MgGa2V3O8 (110) surface (C2/m), Ga termination above 3 O by DFT (r2SCAN) => vacuum work function 4.5 eV
K3Mn2O8 (0001) surface (R-3m), K termination above 3 O by DFT (r2SCAN) => vacuum work function 3.8 eV
Ca2MgIr4Ge3 (101) surface (P-4m2), a half-occupied layer of Ca termination above MgIr by DFT (r2SCAN) => vacuum work function 3.2 eV
TmBe13 (Fm-3c), (100) surface, ending in Tm over 2 Be by DFT (r2SCAN) => vacuum work function 2.7 eV
LiRhIn2 (111) surface (Fm-3m), In termination above Rh by DFT (r2SCAN) => vacuum work function 4.3 eV
Y3HfRh4 (001) surface (P4/mmm), Y termination above Rh by DFT (r2SCAN) => vacuum work function 3.8 eV
rock salt ScSb (111) surface (Fm-3m), a half-occupied layer of Sc termination above Sb by r2SCAN+rVV10 => vacuum work function 2.8 eV
Sr3Ir4In4 (211) surface (I-43m), 2 In termination above Ir by DFT (r2SCAN) => vacuum work function 3.1 eV